First-principles data

zinc-blende CdTe (F-43m), +1% uniaxial strain along [001]
functional: DFT-LDA
energy relative to the unstrained cell: 0.036 meV/atom
uniaxial stress, positive in tension: 0.286 GPa

MgZn2-type HfAl2, +3% biaxial strain in the (0001) plane, other dimensions held
functional: DFT (PBEsol)
energy relative to the unstrained cell: 27.42 meV/atom
mean in-plane stress, positive in tension: 8.138 GPa

Zn4ZrSb2As2 (P4/mmm), +3% biaxial strain in the (001) plane
functional: DFT (PBEsol)
remark: doubtful
energy relative to the unstrained cell: 13.96 meV/atom

In5Ga3Te3Se5 (Cm, No. 8), -1% uniaxial strain along [010]
functional: PBE+D3(BJ)
energy relative to the unstrained cell: 0.568 meV/atom
uniaxial stress, positive in tension: -0.586 GPa

SnGeSi2O8 (Cmm2, No. 35), -3% uniaxial strain along [100]
functional: SevenNet-l3i5+D3(BJ) (machine-learned potential)
energy relative to the unstrained cell: 11.63 meV/atom
uniaxial stress, positive in tension: -13.54 GPa

FePtNi6 intermetallic (Cmcm, No. 63), +1.5% biaxial strain in the (010) plane, other dimensions held
functional: EAM (force field)
energy relative to the unstrained cell: 6.566 meV/atom
mean in-plane stress, positive in tension: 6.041 GPa

Be2ZnF6 (C222), +2.4% biaxial strain in the (001) plane, other dimensions held
functional: r2SCAN meta-GGA
energy relative to the unstrained cell: 3.305 meV/atom
mean in-plane stress, positive in tension: 2.115 GPa

Cd2WMoO8 (P2), +2.4% uniaxial strain along [001], other dimensions held
functional: PBE+rVV10L
energy relative to the unstrained cell: 4.462 meV/atom
uniaxial stress, positive in tension: 4.885 GPa

MnFe2Co (Cmmm), +3% biaxial strain in the (100) plane
functional: MEAM (force field)
energy relative to the unstrained cell: 10.49 meV/atom
mean in-plane stress, positive in tension: 4.867 GPa

K2BaMgP2O8 (P-3m1), -1.5% biaxial strain in the (0001) plane, other dimensions held
functional: r2SCAN meta-GGA
energy relative to the unstrained cell: 5.377 meV/atom
mean in-plane stress, positive in tension: -3.987 GPa

cubic Sr2ZnMoO6, +2.25% biaxial strain in the (110) plane
functional: MACE-MPA-0 (machine-learned potential)
energy relative to the unstrained cell: 9.247 meV/atom
mean in-plane stress, positive in tension: 4.890 GPa

SnGe2SeTe2 (P3m1, No. 156), +5.4% shear strain between [0001] and [1-100]
functional: DFT-LDA
energy relative to the unstrained cell: 10.26 meV/atom
shear stress: 2.306 GPa